DFT-PBEsol predicts that neutral v_Au in Nb-Au-Al compound NbAuAl (space group I4mm) (27-atom host supercell, chemical potentials taken from the elemental phases) has a ΔE_f of 1.31 eV.
DFT-r2SCAN gives neutral v_La (site 5 of 5) in Mg-La-Bi compound MgLa₁₄Bi (space group P4/mmm) (32-site supercell) a mean density of states in a window of roughly ±0.4 eV centred on E_F of 1.325 states/eV per atom.
DFT-PBEsol gives Ag_Zn in francium zinc arsenide FrZnAs (space group P6̄m2) (sublattice concentration 1/12) a substitution energy E_sub of 0.82 eV.
DFT (LDA) predicts that Rb substituting for Ba in BaSe2S (space group P-421m) (1 in 8) has a calculated largest gap near E_F of 0.978 eV and a calculated HOMO-LUMO gap of 0.000 eV.
DFT-r2SCAN gives YLuSc₂Ta₄O₁₆ (space group C2) a mass density of 7.964 g/cm3, a mean NN distance of 1.954 Å, a unit cell dimension a of 7.541 Å, a unit cell dimension b of 10.75 Å, a c-axis lattice parameter of 6.864 Å and a conventional unit cell angle β of 92.21 degrees.
rVV10 predicts that Sb4S2SeTe3 (space group Cm) has a harmonic mean of the directional hole effective masses of 0.210 m0.
SOGGA predicts that the (100) surface plane of Ti-Ta compound Ti₃Ta (space group Imm2) (slab thickness = 5.6 Å) has a WF of 3.40 eV.
DFT-PBEsol gives FeCoPd₂AsP (space group I2₁2₁2₁) a heat of formation of -0.49 eV per atom.